Simulation summary

Compound; Space group; Case; Method; Remark; top zone-centre optical mode [cm⁻¹]
Nb10AgAu; C2/m; -; r2SCAN; without LO-TO splitting; 223
In4NP2Sb; P3m1; -; r2SCAN; without LO-TO splitting; 518
MgTeO4; I-4; -; PBEsol; without LO-TO splitting; 838
La2ZnSi; Fm-3m; -; PBEsol; without LO-TO splitting; 215
BiInSb2S6; Cm; -; rVV10; without LO-TO splitting; 277
W2IrPt; P4/mmm; -; LDA; without LO-TO splitting; 188
Co3Si; P63/mmc; +3% biaxial strain in the (10-10) plane, other dimensions held; PET-MAD-S 1.6 (machine-learned potential); without LO-TO splitting; 328
ScAlO3; R-3; -; PBEsol; without LO-TO splitting; 690
SrCuP; F-43m; -; MACE-MPA-0+D3(BJ) (machine-learned potential); without LO-TO splitting; 268
Ag2CuAl9; P-3m1; -; HSE06; without LO-TO splitting; 317
Mo4Se5Te3; P3m1; -; r2SCAN+rVV10; without LO-TO splitting; 346
stannite Cu2HgGeS4; -; ε_biax = +1% in the (110) plane; r2SCAN; without LO-TO splitting; 366
Cs3WO3F3; R3; -; r2SCAN; without LO-TO splitting; 914
CdZn2S2Se; C222; ε_biax = +0.5% in the (001) plane; HSE06; without LO-TO splitting; 315
Cu3Sn; P63/mmc; ε_biax = +1% in the (0001) plane; HSE06; without LO-TO splitting; 203
MoPt2-type VPt2; -; ε_biax = -1.5% in the (010) plane; HSEsol; without LO-TO splitting; 250